* Ti₅Ga₂C₃ in R3̄m: r2SCAN meta-GGA formation energy -0.90 eV per atom
* orthorhombic ZnSnN₂ in Pna2₁: HSE06 hybrid DFT computed band gap 1.41 eV